Simulation summary

compound & space group & case & lab value & functional & theoretical band gap [eV] \\
\hline
BaPbZr2O6 & Amm2 & -1% biaxial strain in the (100) plane & - & GLLB-SC & 6.4 \\
B1 ZnO & - & +2% [110] uniaxial strain & unstrained ZnO (P63mc): band gap = 3.2 eV (bulk) & r2SCAN meta-GGA & 1.4 \\
TaS$_{2}$ & Pnnm & keeping the RuS$_{2}$ lattice & - & DFT (PBE) & 0.0 \\
BaB2ZrO6 & R-3 & -1% biaxial strain in the (0001) plane & - & HSE06@PBE & 6.7 \\
Bi$_{2}$S$_{3}$ & - & free-standing 2D crystal & - & DFT-LDA & 1.0 \\
ordered Sn$_{0.25}$Si$_{0.75}$C & P3m1 & - & - & DFT-LDA & 1.1 \\
GeSb$_{2}$S$_{2}$Te$_{2}$ & R3m & +3% biaxial (0001) strain at constant perpendicular cell length & - & HSE06 hybrid DFT & 0.8 \\
ordered NiGe$_{0.5}$Si$_{0.5}$ & P2$_{1}$/m & biaxial ε$_{∥}$ = +2.4%, (001) plane & - & DFT-LDA & 0.0 \\